Simulation summary

We ran MACE-MPA-0 (machine-learned potential) on Zr2Ti3N5 in C2/m and found that its bulk elastic modulus is 238 GPa.

When scandium indium gallium nitride (Sc2InGaN4) in #65 is calculated with PBE, the bulk elastic modulus is 178 GPa.

We ran MACE-MPA-0 (machine-learned potential) on A7 Sb and found that its bulk elastic modulus is 37 GPa. In experiments on it, the bulk modulus is 38.3 GPa (measurement temperature between 1 and 300 K).

When Ga2AlN2As in P3m1 is calculated with MACE-MPA-0 (machine-learned potential), the bulk elastic modulus is 96 GPa.

We ran MACE-MPA-0 (machine-learned potential) on RbSn2N3O12 in R-3 and found that its bulk elastic modulus is 80 GPa.

We ran PET-OMat-S+D3(BJ) (machine-learned potential) on niobium titanium vanadium oxide (NbTi2VO8) in #8 and found that its bulk elastic modulus is 170 GPa.

When barium aluminum niobium oxide (Ba2AlNbO6) in #123 is calculated with r2SCAN+D3(BJ)-ATM, the bulk elastic modulus is 173 GPa.

When ruthenium phosphide (RuP2) in #58 (in the FeP2 lattice) is calculated with PBEsol, the bulk elastic modulus is 389 GPa.